Relaxed structures from a DFT study of Cl on Se's site next to a vacancy of Zn in ZnSe (F-43m)

They can include metastable forms, forms that only their symmetry keeps from distorting, and reference structures, such as a clean host or a free molecule. Many lattices were held, and may come from another functional. Learned potentials proposed many of the starting structures, and made any amorphous part.

A supercell with the defect (1 Cl, 107 Se and 107 Zn atoms, charge -1), relaxed in r2SCAN:
215
Lattice="0 16.9995 0 -16.9995 0 0 0 0 16.9995" pbc="T T T"
Zn -5.675 0.003 0.002
Zn -11.331 5.657 0.004
Zn -16.985 11.346 0.001
Zn -2.83 14.171 -0.002
Zn -14.087 14.246 0.068
Se -12.641 15.692 1.315
Se -15.568 1.413 1.411
Se -4.245 1.414 1.414
Se -12.749 4.217 1.39
Se -1.415 4.248 1.417
Se -7.079 4.253 1.426
Se -15.577 7.077 1.415
Se -9.919 7.088 1.414
Se -4.249 7.084 1.417
Se -12.751 9.922 1.413
Se -7.087 9.918 1.417
Se -1.414 9.921 1.413
Se -15.57 12.763 1.404
Se -9.921 12.765 1.413
Se -4.256 12.756 1.415
Se -7.113 15.583 1.388
Se -1.41 15.583 1.412
Cl -9.787 1.54 1.544
Zn -11.435 14.213 2.739
Zn -14.122 16.899 2.734
Zn -16.985 2.813 2.813
Zn -5.65 2.829 2.829
Zn -14.152 5.644 2.817
Zn -8.503 5.681 2.828
Zn -2.829 5.662 2.83
Zn -16.995 8.5 2.827
Zn -11.341 8.508 2.828
Zn -5.669 8.504 2.829
Zn -2.836 11.341 2.829
Zn -14.169 11.351 2.826
Zn -8.52 11.352 2.814
Zn -16.986 14.163 2.827
Zn -5.69 14.179 2.816
Zn -2.823 16.994 2.829
Zn -11.379 2.882 2.883
Zn -8.442 16.943 2.888
Se -12.749 1.389 4.217
Se -1.415 1.418 4.248
Se -15.579 4.244 4.243
Se -12.75 7.078 4.243
Se -1.415 7.083 4.248
Se -15.582 9.917 4.246
Se -9.916 9.918 4.247
Se -4.251 9.918 4.248
Se -12.744 12.754 4.242
Se -7.09 12.754 4.243
Se -1.416 12.751 4.247
Se -15.579 15.588 4.243
Se -9.943 15.583 4.219
Se -4.255 15.583 4.243
Se -7.078 1.427 4.255
Se -9.906 4.255 4.255
Se -4.248 4.251 4.251
Se -7.082 7.085 4.251
Zn -14.152 2.818 5.644
Zn -14.167 14.167 5.648
Zn -8.516 14.179 5.645
Zn -11.329 0.003 5.656
Zn -8.504 2.828 5.683
Zn -2.829 2.831 5.662
Zn -16.992 5.662 5.661
Zn -11.342 5.671 5.671
Zn -5.665 5.665 5.666
Zn -14.166 8.5 5.661
Zn -8.504 8.505 5.666
Zn -2.832 8.501 5.664
Zn -16.997 11.335 5.664
Zn -11.337 11.341 5.656
Zn -5.672 11.342 5.659
Zn -2.834 14.166 5.659
Zn -16.991 16.995 5.658
Zn -5.661 16.995 5.673
Se -15.576 1.416 7.075
Se -9.92 1.413 7.089
Se -4.248 1.418 7.084
Se -12.75 4.243 7.078
Se -1.415 4.249 7.082
Se -7.082 4.251 7.085
Se -15.581 7.082 7.081
Se -9.916 7.084 7.084
Se -4.25 7.083 7.083
Se -12.749 9.917 7.08
Se -7.084 9.919 7.082
Se -1.416 9.917 7.082
Se -15.582 12.751 7.081
Se -9.918 12.756 7.077
Se -4.251 12.751 7.081
Se -12.749 15.584 7.075
Se -7.091 15.583 7.078
Se -1.417 15.584 7.079
Zn -16.994 2.827 8.499
Zn -11.34 2.828 8.509
Zn -5.67 2.829 8.505
Zn -14.167 5.662 8.499
Zn -8.504 5.666 8.506
Zn -2.832 5.664 8.501
Zn -16.998 8.499 8.499
Zn -11.334 8.503 8.503
Zn -5.671 8.501 8.501
Zn -14.165 11.336 8.5
Zn -8.505 11.337 8.499
Zn -2.833 11.334 8.499
Zn -16.996 14.17 8.5
Zn -11.336 14.172 8.502
Zn -5.673 14.167 8.5
Zn -14.164 16.998 8.502
Zn -8.505 16.992 8.511
Zn -2.828 16.997 8.502
Se -12.751 1.413 9.922
Se -7.087 1.418 9.919
Se -1.414 1.415 9.919
Se -15.582 4.247 9.916
Se -9.916 4.247 9.919
Se -4.251 4.249 9.918
Se -12.749 7.081 9.916
Se -7.085 7.082 9.919
Se -1.417 7.083 9.916
Se -15.583 9.916 9.915
Se -9.919 9.92 9.919
Se -4.251 9.917 9.916
Se -12.751 12.752 9.918
Se -7.086 12.751 9.917
Se -1.417 12.75 9.915
Se -15.581 15.582 9.917
Se -9.921 15.582 9.923
Se -4.252 15.584 9.916
Zn -16.986 0.002 11.345
Zn -2.837 2.829 11.341
Zn -11.338 5.657 11.341
Zn -5.673 5.659 11.343
Zn 0.002 5.664 11.334
Zn -14.166 8.5 11.336
Zn -8.505 8.499 11.337
Zn -2.833 8.499 11.334
Zn -16.995 11.337 11.337
Zn -11.33 11.347 11.347
Zn -5.67 11.337 11.337
Zn -8.507 14.165 11.349
Zn -2.834 14.167 11.338
Zn -5.676 16.995 11.341
Zn -14.169 2.827 11.35
Zn -8.521 2.813 11.353
Zn -14.15 14.182 11.357
Zn -11.338 16.994 11.365
Se -1.417 4.248 12.75
Se -1.418 9.916 12.749
Se -15.571 1.405 12.761
Se -9.921 1.411 12.766
Se -4.258 1.416 12.757
Se -12.744 4.243 12.753
Se -7.091 4.243 12.755
Se -15.582 7.082 12.75
Se -9.918 7.076 12.756
Se -4.252 7.082 12.751
Se -12.751 9.918 12.751
Se -7.086 9.917 12.75
Se -15.583 12.751 12.75
Se -9.928 12.763 12.762
Se -4.252 12.751 12.75
Se -12.75 15.586 12.772
Se -7.089 15.588 12.753
Se -1.416 15.582 12.751
Zn -2.831 -0.002 14.171
Zn -14.087 0.071 14.246
Zn -11.434 2.74 14.213
Zn -16.986 2.827 14.161
Zn -5.693 2.815 14.182
Zn -14.168 5.648 14.165
Zn -8.518 5.643 14.181
Zn -2.836 5.659 14.166
Zn -16.996 8.501 14.17
Zn -11.336 8.502 14.172
Zn -5.674 8.499 14.168
Zn -8.507 11.348 14.165
Zn -2.835 11.338 14.167
Zn -14.15 11.357 14.181
Zn -16.979 14.185 14.184
Zn -11.271 14.245 14.246
Zn -5.686 14.163 14.164
Zn -8.596 16.896 14.214
Se -7.116 1.387 15.587
Se -1.411 1.413 15.581
Se -15.581 4.245 15.586
Se -9.944 4.217 15.586
Se -4.256 4.243 15.582
Se -12.75 7.076 15.584
Se -7.092 7.077 15.582
Se -1.418 7.081 15.582
Se -15.581 9.919 15.58
Se -9.92 9.922 15.582
Se -4.252 9.916 15.583
Se -12.749 12.771 15.585
Se -7.089 12.752 15.587
Se -1.415 12.752 15.58
Se -15.56 15.585 15.583
Se -4.257 15.583 15.582
Se -12.642 1.318 15.691
Se -10.018 15.689 15.691
Zn -14.124 2.736 16.897
Zn -8.596 14.211 16.899
Zn -2.824 2.829 16.994
Zn -8.453 2.877 16.954
Zn -16.993 5.66 16.994
Zn -5.663 5.671 16.995
Zn -14.165 8.503 16.997
Zn -8.505 8.51 16.992
Zn -2.829 8.503 16.997
Zn -5.676 11.34 16.995
Zn -11.337 11.364 16.995
Zn -16.967 16.995 16.993
